DFT results

* Ca$_2$ScIO$_6$ [R3]: r2SCAN theoretical smallest direct gap 3.035 eV
* In$_4$Al$_2$AsSb$_5$ [P3m1], (0001) in-plane biaxial strain of -2%: HSE06 theoretical smallest direct gap 0.319 eV, energy relative to the unstrained cell 9.005 meV/atom, mean in-plane stress, positive in tension -2.299 GPa
* Ag$_2$O$_3$ [Fdd2], uniaxially strained by -1.5% along [001]: HSE06 theoretical smallest direct gap 2.094 eV, energy relative to the unstrained cell 0.365 meV/atom, uniaxial stress, positive in tension -0.600 GPa
* anti-ReO3 Cu$_3$N, (110) in-plane biaxial strain of +2.4%: HSE06 theoretical smallest direct gap 1.567 eV, energy relative to the unstrained cell 7.870 meV/atom, mean in-plane stress, positive in tension 3.698 GPa; vs lab value: Cu3N (Pm-3m): smallest direct gap 1.79 eV (direct Tauc gap, N-rich film sputtered in pure N2 at 3.5 Pa, surface oxidised, transmission)